| crystal | system | theory | remark | result |
|---|---|---|---|---|
| amorphous mixed oxide of indium, gallium and zinc in the atomic proportions 2:1:1 | O atom (neighbours Zn at 1.91 Å (which has 4 O), In at 2.09 Å (5 O), In at 2.16 Å (6 O), Ga at 2.31 Å (4 O); 2.34 Å from the defect) at an O vacancy (charge 0; the missing O was bonded to 1 In, 1 Ga and 2 Zn; nearest metals In at 1.5 Å, Ga at 1.8 Å, Zn at 1.8 Å, Zn at 2.8 Å and Ga at 3.7 Å), 1 eV broadening applied, energy calibrant: measured ZnO peak | LAK with a full core hole on r2SCAN geometries | not checked against measurements; a learned potential made the glass | peak cross-section of the O K-edge absorption (1st of 4 peaks) 0.95 Mb; peak cross-section of the O K-edge absorption (2nd of 4 peaks) 0.94 Mb; peak cross-section of the O K-edge absorption (3rd of 4 peaks) 0.58 Mb; peak cross-section of the O K-edge absorption (4th of 4 peaks) 0.44 Mb |
| indium gallium oxide (amorphous, 1 In per 5 Ga) | O atom (neighbours Ga at 1.84 Å (which has 4 O), Ga at 1.96 Å (5 O), In at 2.12 Å (5 O)), sample 7, generated by quenching, no defect introduced, smeared by 1 eV, energy axis anchored to the peak position measured for ZnO | r2SCAN with a full core hole | not checked against measurements; a learned potential made the glass | peak cross-section of the O K-edge absorption (1st of 3 peaks) 1.04 Mb; peak cross-section of the O K-edge absorption (2nd of 3 peaks) 0.79 Mb; peak cross-section of the O K-edge absorption (3rd of 3 peaks) 0.71 Mb |
| indium zinc oxide (amorphous, 2 In per 1 Zn) | O atom (neighbours In at 2.13 Å (which has 6 O), In at 2.17 Å (5 O), In at 2.18 Å (5 O), In at 2.24 Å (5 O)), sample 2, generated by quenching, no defect introduced, smeared by 1 eV, energy axis anchored to the peak position measured for ZnO | r2SCAN with a full core hole | not checked against measurements; a learned potential made the glass | peak cross-section of the O K-edge absorption (1st of 2 peaks) 1.04 Mb; peak cross-section of the O K-edge absorption (2nd of 2 peaks) 0.79 Mb |
| amorphous mixed oxide of indium, gallium and zinc in the atomic proportions 1:2:1 | O atom (neighbours Ga at 1.85 Å (which has 4 O), Zn at 1.88 Å (4 O), In at 2.09 Å (5 O)), defect-free cell from quench 8, reconstructed into a lower-energy geometry, 1 eV spectral smearing, energy scale anchored to the experimental peak of ZnO | r2SCAN with a full core hole | not checked against measurements; a learned potential made the glass | peak cross-section of the O K-edge absorption (1st of 4 peaks) 1.13 Mb; peak cross-section of the O K-edge absorption (2nd of 4 peaks) 0.87 Mb; peak cross-section of the O K-edge absorption (3rd of 4 peaks) 0.57 Mb; peak cross-section of the O K-edge absorption (4th of 4 peaks) 0.39 Mb |
| amorphous mixed oxide of indium, gallium and zinc in the atomic proportions 1:4:1 | O atom (neighbours Zn at 1.88 Å (which has 4 O), Ga at 1.89 Å (5 O), Zn at 1.99 Å (4 O), Ga at 2.15 Å (5 O)), sample 7, generated by quenching, no defect introduced, smeared by 1 eV, energy axis anchored to the peak position measured for ZnO | r2SCAN with half a core hole | not checked against measurements; a learned potential made the glass | peak cross-section of the O K-edge absorption (1st of 4 peaks) 0.84 Mb; peak cross-section of the O K-edge absorption (2nd of 4 peaks) 1.29 Mb; peak cross-section of the O K-edge absorption (3rd of 4 peaks) 0.70 Mb; peak cross-section of the O K-edge absorption (4th of 4 peaks) 0.46 Mb |
| amorphous Ga2O3 | O atom (neighbours Ga at 1.87 Å (which has 4 O), Ga at 1.97 Å (5 O), Ga at 1.99 Å (5 O)), defect-free, quenched sample 1, 1 eV broadening, energy scale calibrated to ZnO's measured peak | LAK with a full core hole on r2SCAN geometries | not checked against measurements; a learned potential made the glass | peak cross-section of the O K-edge absorption (1st of 3 peaks) 1.11 Mb; peak cross-section of the O K-edge absorption (2nd of 3 peaks) 0.63 Mb; peak cross-section of the O K-edge absorption (3rd of 3 peaks) 0.78 Mb |
| amorphous In2O3 | O atom (neighbours In at 2.07 Å (which has 5 O), In at 2.08 Å (5 O), In at 2.11 Å (4 O)), defect-free, quenched sample 7, 1 eV broadening, energy scale calibrated to ZnO's measured peak | r2SCAN with a full core hole | not checked against measurements; a learned potential made the glass | peak cross-section of the O K-edge absorption (1st of 4 peaks) 1.12 Mb; peak cross-section of the O K-edge absorption (2nd of 4 peaks) 0.70 Mb; peak cross-section of the O K-edge absorption (3rd of 4 peaks) 0.50 Mb; peak cross-section of the O K-edge absorption (4th of 4 peaks) 0.51 Mb |
| amorphous mixed oxide of indium, gallium and zinc in the atomic proportions 2:1:3 | O atom (neighbours Ga at 1.78 Å (which has 4 O), Zn at 1.88 Å (4 O), Zn at 1.97 Å (4 O)), sample 7, generated by quenching, no defect introduced, smeared by 1 eV, energy axis anchored to the peak position measured for ZnO | r2SCAN with half a core hole | not checked against measurements; a learned potential made the glass | peak cross-section of the O K-edge absorption (1st of 2 peaks) 1.05 Mb; peak cross-section of the O K-edge absorption (2nd of 2 peaks) 1.08 Mb |
| low-density amorphous structure of InGaZnO4 at 4.75 grams per cubic centimetre | O atom (neighbours Ga at 1.89 Å (which has 4 O), Ga at 1.91 Å (4 O), Zn at 1.95 Å (4 O); 2.12 Å from the defect) at an O vacancy (charge +2; the missing O was bonded to 2 In and 1 Ga; nearest metals Ga at 2.0 Å, In at 2.4 Å, Zn at 2.8 Å, Ga at 2.8 Å and In at 2.8 Å), 1 eV broadening applied, energy calibrant: measured ZnO peak | r2SCAN with a full core hole | not checked against measurements; a learned potential made the glass; includes a lasting rearrangement of the glass | peak cross-section of the O K-edge absorption (1st of 3 peaks) 1.09 Mb; peak cross-section of the O K-edge absorption (2nd of 3 peaks) 0.96 Mb; peak cross-section of the O K-edge absorption (3rd of 3 peaks) 0.45 Mb |
| amorphous mixed oxide of indium, gallium and zinc in the atomic proportions 3:1:1 | O atom (neighbours In at 2.10 Å (which has 6 O), Zn at 2.11 Å (4 O), In at 2.12 Å (5 O), In at 2.23 Å (6 O)), sample 8, generated by quenching, no defect introduced, smeared by 1 eV, energy axis anchored to the peak position measured for ZnO | r2SCAN with half a core hole | not checked against measurements; a learned potential made the glass | peak cross-section of the O K-edge absorption (1st of 2 peaks) 1.18 Mb; peak cross-section of the O K-edge absorption (2nd of 2 peaks) 1.10 Mb |
| amorphous In-Ga oxide (In:Ga = 3:1) | O atom (neighbours Ga at 1.95 Å (which has 6 O), In at 2.00 Å (4 O), In at 2.08 Å (5 O)), defect-free, quenched sample 5, 1 eV broadening, energy scale calibrated to ZnO's measured peak | r2SCAN with half a core hole | not checked against measurements; a learned potential made the glass | peak cross-section of the O K-edge absorption (1st of 5 peaks) 0.67 Mb; peak cross-section of the O K-edge absorption (2nd of 5 peaks) 0.88 Mb; peak cross-section of the O K-edge absorption (3rd of 5 peaks) 0.75 Mb; peak cross-section of the O K-edge absorption (4th of 5 peaks) 0.78 Mb; peak cross-section of the O K-edge absorption (5th of 5 peaks) 0.53 Mb |
| gallium zinc oxide (amorphous, 1 Ga per 1 Zn) | O atom (of a hydroxyl; neighbours Ga at 1.86 Å (which has 4 O), Zn at 1.97 Å (4 O); H at 0.986 Å; 0.99 Å from the defect) at interstitial H (charge +1; as a hydroxyl; nearest metals Ga at 2.4 Å, Zn at 2.4 Å, Ga at 2.7 Å, Ga at 2.7 Å and Zn at 2.9 Å), 1 eV broadening applied, energy calibrant: measured ZnO peak | r2SCAN with half a core hole | not checked against measurements; a learned potential made the glass; includes a lasting rearrangement of the glass | peak cross-section of the O K-edge absorption (the only peak) 1.61 Mb |
| amorphous mixed oxide of indium, gallium and zinc in the atomic proportions 4:1:1 | O atom (neighbours In at 2.17 Å (which has 6 O), In at 2.19 Å (6 O), In at 2.35 Å (6 O), In at 2.40 Å (5 O); 3.86 Å from the defect) at an O vacancy (charge 0; the missing O was bonded to 4 In; nearest metals In at 1.8 Å, In at 2.0 Å, In at 2.4 Å, In at 2.7 Å and In at 3.6 Å), 1 eV broadening applied, energy calibrant: measured ZnO peak | LAK with a full core hole on r2SCAN geometries | not checked against measurements; a learned potential made the glass; it may ionize in a larger cell | peak cross-section of the O K-edge absorption (1st of 2 peaks) 1.04 Mb; peak cross-section of the O K-edge absorption (2nd of 2 peaks) 0.93 Mb |
| indium zinc oxide (amorphous, 1 In per 2 Zn) | O atom (neighbours Zn at 1.98 Å (which has 4 O), In at 2.06 Å (5 O), In at 2.10 Å (5 O); 2.53 Å from the defect) at an O vacancy (charge 0; the missing O was bonded to 2 In and 2 Zn; nearest metals In at 2.0 Å, Zn at 2.0 Å, Zn at 2.1 Å, In at 2.4 Å and Zn at 3.4 Å), 1 eV broadening applied, energy calibrant: measured ZnO peak | r2SCAN with a full core hole | not checked against measurements; a learned potential made the glass; it may ionize in a larger cell | peak cross-section of the O K-edge absorption (1st of 3 peaks) 0.92 Mb; peak cross-section of the O K-edge absorption (2nd of 3 peaks) 0.69 Mb; peak cross-section of the O K-edge absorption (3rd of 3 peaks) 0.53 Mb |
| amorphous In-Zn oxide (In:Zn = 1:5) | O atom (neighbours Zn at 1.91 Å (which has 3 O), Zn at 1.93 Å (4 O), Zn at 2.02 Å (4 O), Zn at 2.03 Å (4 O)), defect-free, quenched sample 4, 1 eV broadening, energy scale calibrated to ZnO's measured peak | LAK with a full core hole on r2SCAN geometries | not checked against measurements; a learned potential made the glass | peak cross-section of the O K-edge absorption (1st of 3 peaks) 0.85 Mb; peak cross-section of the O K-edge absorption (2nd of 3 peaks) 0.85 Mb; peak cross-section of the O K-edge absorption (3rd of 3 peaks) 0.50 Mb |
| gallium zinc oxide (amorphous, 2 Ga per 1 Zn) | O atom (neighbours Ga at 1.84 Å (which has 4 O), Ga at 1.95 Å (3 O), Zn at 2.03 Å (4 O), Zn at 2.38 Å (5 O); 3.26 Å from the defect) at an O vacancy (charge 0; the missing O was bonded to 2 Ga and 1 Zn; nearest metals Ga at 1.5 Å, Ga at 1.5 Å, Zn at 2.3 Å, Ga at 2.9 Å and Ga at 3.3 Å), 1 eV broadening applied, energy calibrant: measured ZnO peak | r2SCAN with half a core hole | not checked against measurements; a learned potential made the glass | peak cross-section of the O K-edge absorption (1st of 3 peaks) 0.97 Mb; peak cross-section of the O K-edge absorption (2nd of 3 peaks) 1.11 Mb; peak cross-section of the O K-edge absorption (3rd of 3 peaks) 0.44 Mb |